First-principles data

Within r2SCAN meta-GGA, H at an interstitial site in zinc-blende InP (net charge +1 e) (remark: rough, as an atom is too loosely held to be harmonic) is found to have a minimum principal value of the onsite force-constant tensor Φii of the hydrogen atom of 0.5 eV/Å², an intermediate principal value of the onsite force-constant tensor Φii of the hydrogen atom of 0.5 eV/Å² and a largest eigenvalue of the on-site force-constant matrix of H of 20.2 eV/Å². A surface Si atom (bonded to 2 Si, and to 2 F of the adsorbate; 0.6 Å above the adsorbate-free surface's top heavy atom) beside reacted F2 (split into 2 × F (on Si)) on Si(111):H with a single H on every topmost Si atom (coverage = 0.87/nm2) was studied in r2SCAN+rVV10 (remark: other products may be lower), where its internuclear distance of the silicon-silicon bond equals 2.36 Å, its minimum substrate–adsorbate bond length d(Si–F) equals 1.61 Å and its max. Si-F bond length (substrate-adsorbate) equals 1.62 Å. Within harmonic transition-state theory on rev-vdW-DF2, N2H4* → NH2NH* + H* on Ru(0001) precovered with 11.8 O/nm² (slab cell with a surface area of 1.02 nm²) (remark: this method missed its lab check on clean surfaces' barriers; any barrier to entering the layer is left out) is found to have a base-10 logarithm of the reaction probability per incident gas molecule at 300 °C, if not blocked by the layer of -2.8. Within RPBE, S substituting for Sc at the Σ5 (310)[001] symmetric tilt grain boundary in L12 Al3Sc (one solute atom per 1.06 nm²) (remark: not checked against measurements) is found to have a solute-induced change in the work of separation per solute atom in the Rice-Wang model, solute staying where cleavage leaves it (negative = embrittling) of -1.28 eV. the step in which adsorbed CH2CH(O)CHCH and adsorbed O react to give adsorbed CH2CH(O)CHC and adsorbed OH on Ir(111) was studied in non-spin-polarized r2SCAN+rVV10//rev-vdW-DF2 (remark: the same calculation in rev-vdW-DF2 missed its lab check; these minima needn't be the lowest), where its forward energy barrier measured from the nearest reactant-side minimum along the reaction path equals 1.165 eV and its activation energy for the back reaction from the local minimum just after the saddle point equals 1.011 eV. Within LAK on r2SCAN geometries, an In atom (neighbours O at 2.11, 2.12, 2.19, 2.21, 2.25 and 2.44 Å; nearest metal Ga at 3.10 Å; 4.38 Å from the defect) at an O vacancy (charge +1; the missing O was bonded to 1 In, 1 Ga and 1 Zn; nearest metals Ga at 1.7 Å, In at 2.3 Å, Zn at 2.4 Å, In at 2.9 Å and Zn at 3.2 Å) in amorphous In-Ga-Zn oxide (In:Ga:Zn = 4:2:3) (remark: a learned potential made the glass; it may ionize in a larger cell; this form is never the stable one in HSE06) is found to have a s-projected atomic spin population (PAW sphere) of 0.002 electrons, a l = 1 projected spin population in the atom's PAW augmentation sphere of 0.000 electrons and a d spin density integrated over the atom's PAW sphere of 0.000 electrons. Within HSE06-D3(BJ)//r2SCAN+rVV10, the etch step (*O)3TiF + HF(g) → (*O)2TiF2···*OH (HF adding across the Ti-O back bond; Ti in place of the reacting Si atom) on hydroxylated α-cristobalite SiO2(101) (4.9 OH/nm², single silanols) (A_cell = 1.63 nm²) is found to have a calculated E_gap (thin slab, incl. surface states, before reaction) of 6.39 eV, an energy of the highest occupied state of the initial slab, referenced to vacuum of -9.16 eV, a vacuum-aligned LUMO level of the starting slab of -2.77 eV, a calculated Eg of the thin slab at the TS, surface states included of 5.95 eV and a calculated thin-slab energy gap with the products still on the surface, taking surface states into account of 5.99 eV. Within RPBE//rev-vdW-DF2, (CH3)3CN-precovered Mo(110) (1.7 (CH3)3CN per nm²) with adsorbed HCO (slab cell with a surface area of 1.75 nm²) (remark: the same calculation in rev-vdW-DF2 missed its lab check on clean surfaces; the clean surface's cell may differ in width) is found to have a change in adsorption energy relative to the clean surface (positive = weaker binding) of -0.06 eV.